{"compound": "tetragonal Na4SrBi2", "space_group": "I41/amd", "method": "r²SCAN", "theoretical Kane energy parameter of the lowest vertical band-to-band transition [eV]": 7.61}
{"compound": "tetragonal Ta2VO6", "space_group": "P42/mnm", "method": "r²SCAN", "theoretical Kane energy parameter of the lowest vertical band-to-band transition [eV]": 0.00}
{"compound": "tetragonal InGaTe5", "space_group": "I-4", "method": "r2SCAN+rVV10", "theoretical Kane energy parameter of the lowest vertical band-to-band transition [eV]": 1.17}
{"compound": "monoclinic Na4CaBi2", "space_group": "P21/m", "method": "r²SCAN", "theoretical Kane energy parameter of the lowest vertical band-to-band transition [eV]": 3.85}
{"compound": "monoclinic ZnAs2", "method": "r²SCAN", "theoretical Kane energy parameter of the lowest vertical band-to-band transition [eV]": 1.28}
{"compound": "GaSbHBr", "space_group": "P3m1", "method": "r²SCAN", "theoretical Kane energy parameter of the lowest vertical band-to-band transition [eV]": 10.79}
{"compound": "cubic HfSn6S8", "space_group": "Fm-3m", "method": "r²SCAN", "theoretical Kane energy parameter of the lowest vertical band-to-band transition [eV]": 2.36}
{"compound": "monoclinic SiP6SeCl2", "space_group": "P21/c", "system": "gap: HSE06, wavelength: 589, thickness: 500", "method": "r²SCAN", "theoretical Kane energy parameter of the lowest vertical band-to-band transition [eV]": 1.28}